Simulation summary

When an In atom (bonded to 5 O; 2.18 Å from the defect) at an O vacancy (charge +2; the missing O was bonded to 4 In; nearest metals In at 2.0 Å, In at 2.2 Å, In at 2.5 Å, Ga at 3.2 Å and In at 3.5 Å) in a-InGaO (In:Ga = 1:2) is calculated with HSE06 on r2SCAN geometries (remark: such values missed their lab check, which had only other elements; a learned potential made the glass; includes a lasting rearrangement of the glass), the ¹¹⁵In quadrupole coupling C_Q (eQV_zz/h) is -325 MHz.
When an In atom (bonded to 5 O and 1 H; to 5 O without the defect; 1.90 Å from the defect) at interstitial H (charge -1; as H on metal; nearest metals Zn at 1.8 Å, In at 1.9 Å, Zn at 2.8 Å, Ga at 3.0 Å and Zn at 3.2 Å) in non-crystalline In–Ga–Zn oxide with [In]:[Ga]:[Zn] = 1:2:1 is calculated with HSE06 on r2SCAN geometries (remark: such values missed their lab check, which had only other elements; a learned potential made the glass; usually not the lowest form at this charge; includes a lasting rearrangement of the glass), the ¹¹⁵In quadrupole coupling C_Q (eQV_zz/h) is -211 MHz.